First-principles data

r2SCAN meta-GGA predicts that A15 Cr3Pt (space group Pm-3n) (at 5 GPa) has a lattice parameter a of 4.603 angstrom, a theoretical density of 11.95 g/cm^3, a ⟨d<sub>NN</sub>⟩ of 2.369 angstrom, a distance from chromium to the closest atom in its first coordination shell of 2.302 angstrom, a first-shell Cr bond distance (max.) of 2.819 angstrom and a ΔV/V of -1.685 %. In the lab, Cr3Pt (A15, Pm-3n) at ambient pressure shows a = 4.706 Å.

DFT-LDA gives rock-salt titanium monocarbide (space group Fm-3m) (+0.5% strain applied along the [110] axis) a density of states within about 0.2 eV of the Fermi energy of 0.154 states/eV per atom and a ⟨v<sub>F</sub>⟩ of 5.445 10⁵ m/s.

HSE06 hybrid DFT gives Pb2CdBeSe4 (space group P3m1) a cell volume per atom of 29.9 Å³/atom.

DFT (PBEsol) gives cubic ScOs<sub>2</sub> (space group Fd-3m) a cell volume per atom of 16.3 Å³/atom.

r2SCAN+rVV10 gives trigonal CsRbMgCrH<sub>6</sub> (space group P3m1) (magnetic ordering: ferromagnetic) a net magnetic moment μ of 0.20 μB/atom.

r2SCAN meta-GGA gives orthorhombic Mn<sub>3</sub>B<sub>4</sub> (space group Immm) a density of states within about 0.2 eV of the Fermi energy of 0.274 states/eV per atom, a spin polarization around the Fermi energy of 9.41 % and a highest spin magnetic moment among all atomic sites of 2.567 μ_B. As measured, it has an ordered moment of 2.92 μB (powder, for Mn, Mn at 2(c) site, neutron diffraction).

SevenNet-l3i5 (machine-learned potential) predicts that monoclinic Ta<sub>9</sub>Ir (space group C2/m) (+2% strain applied along the [010] axis) has a strain-induced change in total energy of 1.995 meV/atom and an axial stress under uniaxial loading (tensile positive) of 1.763 GPa.

SevenNet-0 (machine-learned potential) gives rhombohedral Pd<sub>3</sub>Ni<sub>2</sub>AgIn<sub>2</sub> (space group R3m) a formation energy of -0.19 eV atom⁻¹.

r2SCAN meta-GGA gives BeZn5S4Te2 (space group R3) an energy at which optical absorption first reaches 10 per micrometre of 3.544 eV, a reflectance at 589 nm of 21.55 %, a RI at 589 nm of 2.733, an extinction coefficient at 589 nm of 0.016, a RI at 193 nm of 2.319 and an extinction coefficient at 193 nm of 2.354.

r2SCAN meta-GGA gives HfZrSbAs (space group P63mc) a cell volume per atom of 22.0 Å³/atom.

vdW-DF3-opt2 gives tetragonal cobalt digermanide (space group I4/mmm) a cell volume per atom of 13.8 Å³/atom.

DFT (PBEsol) predicts that hexagonal Ba<sub>2</sub>PtNiSb<sub>2</sub> (space group P-6m2) has an isotropic aggregate V<sub>S</sub> of 1.790 km s⁻¹ and a Debye temperature Θ<sub>D</sub> from the average sound velocity of 196.4 K.